Simulation summary

Q: What does r2SCAN-D4//ωB97X-D3(BJ) give for the gas-phase dissociative electron attachment e⁻ + iPrOH → CH3CH(CH2)OH + H⁻ (parent molecule: isopropanol) (remark: not checked against measurements)?
A: The thermochemical threshold energy at 0 K is 3.43 eV.

Task: estimate the LC-ωPBE-D3(BJ)/SMD//B3LYP-D4 result for the scission of the Si-N bond of SiF3-N(SiH3)2 (a Si3N4 model cluster) by H2PO4⁻ in aqueous solution (3 additional explicit H₂O, etchant at 1 mol L⁻¹, alternative pathway (associative) rather than the lowest found) (remark: this method missed its lab check; ωB97M-V's Si-N barriers are far below those from measured etch rates).
Answer: Gibbs energy barrier at 25 °C (largest rise from the reactants or any minimum reached first) 46.5 kJ/mol